formula & symmetry & system & measured & method & remark & result \\
\hline
tetragonal C1 Hf1 N1 Ti1 & P4/mmm & (110) surface, film thickness 4.4 Å & - & r²SCAN & - & workfunction 2.75 eV \\
tetragonal Cd1 Na2 Se4 Si1 & I$\bar{4}$2m & (100) surface, film thickness 11.2 Å & - & vdW-DF3-opt2 & - & E$_{vac}$ − E$_{CBM}$ 4.16 eV \\
orthorhombic KZrF$_5$ (potassium zirconium fluoride) & Immm & - & - & GGA-PBEsol & - & polycrystalline shear modulus in the Voigt-Reuss-Hill approximation 12.12 GPa; Hill-averaged Young's modulus 31.79 GPa; Poisson's ratio (Voigt–Reuss–Hill average) 0.311; aggregate compressional wave velocity V$_P$ 4.091 km/s; polycrystalline transverse sound velocity 2.143 km/s \\
orthorhombic intermetallic CoRu$_3$Ni$_3$ & Imm2 & - & - & GGA-PBEsol & - & density of states N(E) averaged over approximately E$_F$ ± 0.4 eV 1.371 states/eV per atom; near-E$_F$ spin polarization -13.67 %; maximum local spin moment 1.361 μB \\
GeSi3C3Sn & C2 & neutral C vacancy (site 4 of 4), 32-atom cell, from the pure elements & - & LDA & doubtful: it includes the strain energy of another functional's geometry & E$_f$ 2.13 eV \\
orthorhombic Mg1 S2 Te1 Zn2 & Imm2 & (010) surface, film thickness 10.2 Å & - & MS0 & - & ionisation energy 5.29 eV \\
triclinic intermetallic CoPt & P$\bar{1}$ & - & CoPt (tetragonal, P4/mmm): saturation moment per atom 1.18 μB (low temperature) & WC & - & magnetic moment 1.11 Bohr magnetons per atom \\
tetragonal intermetallic Sr$_3$ScIn$_{12}$ & P4/mmm & neutral strontium-site vacancy (site 1 of 2), vs. pure elements, 32 atoms/cell & - & r2SCAN+D3(BJ)-ATM & - & E$_f$ 2.14 eV \\
Cu2In2S3Te & C2 & Cd substituting for Cu, 1 in 8 & - & HSE & doubtful: it includes the strain energy of another functional's geometry & ΔE$_{sub}$ 0.84 eV \\
cubic Fr$_3$IrF$_6$ (francium iridium fluoride) & Fm$\bar{3}$m & neutral fluorine-site vacancy, 30-atom host supercell & - & r²SCAN & doubtful: differences from other cells or methods may come from unequal k-meshes, smearings or other settings & maximum local spin moment 0.482 μB \\
Ca4Ni3Bi8 & P-4m2 & neutral Ca vacancy (11-fold site), 30-atom cell, from the pure elements & - & r²SCAN & - & E$_f$ 2.70 eV \\
trigonal Cd$_3$Hg$_2$Zn$_3$S$_8$ (cadmium mercury zinc sulfide) & P3m1 & neutral zinc-on-mercury antisite defect (site 2 of 2), vs. pure elements, 48 atoms/cell & - & r²SCAN & - & E$_f$ -1.60 eV \\
TiRuAgAl & I-4m2 & - & - & PET-OMAD-S (machine-learned potential) & - & compression modulus 160 GPa \\
intermetallic Y$_2$ZnIn & - & (110) surface slab, ≈10 Å thick, In → Al substitution at the outermost In sites & - & GGA-PBEsol & - & workfunction 3.62 eV \\
tetragonal intermetallic Y$_4$ScAg$_5$ & P4/mmm & - & - & GGA-PBEsol & - & lowest Γ-point phonon frequency excluding acoustic modes (imaginary reported as negative) 42.66 cm-1 \\
rhombohedral BiRhF$_6$ (bismuth rhodium fluoride) & R$\bar{3}$ & hafnium replacing bismuth, 1-in-4 replacement & - & MS-B86bl & - & calculated largest energy gap near the Fermi level 1.233 eV; calculated occupied-unoccupied gap 0.000 eV \\
orthorhombic intermetallic LaCeIr$_2$Ga$_6$ & Amm2 & - & - & PET-OMat-S (machine-learned potential) & - & compression modulus 84 GPa \\
monoclinic intermetallic Ta$_2$Pt$_4$Ni$_3$ & C2/m & (001) surface, film thickness 15.1 Å & - & SG4 & doubtful: it includes the strain energy of another functional's geometry & specific surface energy 2.76 J/m2 \\
rhombohedral ZnV$_2$O$_4$ (zinc vanadium oxide) & R3m & neutral zinc-site vacancy (4-fold site), vs. pure elements, 28 atoms/cell & - & r²SCAN & - & E$_f$ 1.85 eV \\
hexagonal intermetallic La$_6$RuSn$_2$ & P$\bar{6}$2m & (10$\bar{1}$0) surface, film thickness 21.8 Å & - & GGA-PBEsol & - & density of states N(E) averaged over approximately E$_F$ ± 0.2 eV 1.155 states/eV per atom \\
trigonal Hf$_3$PtAl$_3$Ge$_2$ (hafnium platinum aluminum germanide) & P31m & neutral platinum-on-hafnium antisite defect, 27-atom host supercell & - & r²SCAN & - & average outward displacement of the defect's nearest neighbors -0.001 Å; largest displacement magnitude among host-lattice atoms 0.236 Å \\
CdZnIn4O8 & C2/m & neutral Li interstitial, 28-atom cell & - & r²SCAN & - & largest displacement magnitude among host-lattice atoms 0.492 Å \\
triclinic Ba$_2$Ag$_2$Se$_3$ (barium silver selenide) & P$\bar{1}$ & neutral silver-site vacancy (site 2 of 2), vs. pure elements, 28 atoms/cell & - & HSE & doubtful: it includes the strain energy of another functional's geometry & E$_f$ 1.36 eV \\
tetragonal Au$_4$Cu$_4$Ge (gold copper germanide) & I4/mmm & indium replacing gold, 1-in-12 replacement & - & GGA-PBEsol & doubtful & ΔE$_{sub}$ 0.01 eV \\
tetragonal Sr$_2$Ni$_4$AlGe$_3$ (strontium nickel aluminum germanide) & P$\bar{4}$m2 & - & - & LDA & - & density of states N(E) averaged over approximately E$_F$ ± 0.4 eV 0.685 states/eV per atom \\
tetragonal As2 Ga7 Sb5 & I$\bar{4}$m2 & - & - & HSE & - & calculated largest energy gap near the Fermi level 0.739 eV; calculated occupied-unoccupied gap 0.739 eV \\
RhAsP & P21/c & (001) surface, 8.2 Å film & - & TASK & - & calculated VBM–CBM gap 0.00 eV \\
In2AlP3 & C2221 & Sn substituting for In (site 1 of 2), 1 in 8 & - & PET-OMat-S (machine-learned potential) & - & ΔE$_{sub}$ 0.73 eV \\
orthorhombic V$_3$C (vanadium carbide) & Cmcm & - & - & optPBE-vdW & - & density of states N(E) averaged over approximately E$_F$ ± 0.2 eV 0.543 states/eV per atom \\
tetragonal intermetallic MnCo$_4$ & I4/m & (110) surface, film thickness 11.6 Å & - & BEEF-vdW & doubtful: it includes the strain energy of another functional's geometry & specific surface energy 2.40 J/m2 \\
CuAgCdGeSTe3 & P1 & - & - & SCAN & doubtful: the gap is so narrow that the bands may be crossed or inverted & calculated VBM–CBM gap 0.07 eV \\
rhombohedral Cd6 S4 Se1 Te1 & R3 & neutral sulfur-site vacancy (site 1 of 2), 24-atom host supercell & - & mBEEF & - & calculated largest energy gap near the Fermi level 1.578 eV; calculated occupied-unoccupied gap 1.578 eV \\